formula  symmetry  system  method  remark  result
ordered Hf$_{0.5}$Zr$_{0.5}$O$_2$  Pc  Hf-site Sr, total magnetic moment 1 μB for q = +1 and 0 μB for q = 0  HSE06  the same atoms are lower as another defect; such barriers missed their lab check, and real ones can be far lower  classical capture barrier from the configuration-coordinate curves (electron capture at charge +1) 1.65 eV
the aqueous cleavage of the Ti-O bond of Ti(OH)F2-OTi(OH)3 (a cluster model of TiO2) by water  -  3 further explicit waters, in pure water, hydrolysis  PBE0-D3(BJ)/SMD//B3LYP-D4  this method missed its lab check; the change with temperature is unreliable; the metal has fewer neighbors than in many solids, so may react far more easily than its film; the metal may hold too few waters; ωB97M-V's barriers on metals are below measured ones; forms with a further bridge, which can be much lower, were left out  log10 of the Eyring rate per bond in s⁻¹ (80 °C, in pure water) 7.5; log10 of the Eyring rate per bond in s⁻¹ (160 °C, in pure water) 6.7
amorphous Ga-Zn-O with Ga:Zn = 1:2  -  O atom (bonded to 1 Ga and 2 Zn; 2.80 Å from the defect) at interstitial H (charge -1; as a hydroxyl; nearest metals Zn at 2.3 Å, Zn at 2.4 Å, Zn at 2.6 Å, Zn at 2.7 Å and Ga at 3.0 Å)  HSE06 on r2SCAN geometries  such values missed their lab check; a learned potential made the glass; metals trap two of the electrons, and in HSE06 such forms are almost never as stable as charge +1; includes a lasting rearrangement of the glass  quadrupole coupling C_Q of ¹⁷O 5.89 MHz
metathesis reaction NbBr$_5$ + SiCl$_4$ → NbBr$_4$Cl + SiBrCl$_3$ in the gas phase  -  -  PBE0-D3(BJ)//ωB97X-D3(BJ)  not checked against measurements  reaction enthalpy at 298 K 7.1 kJ/mol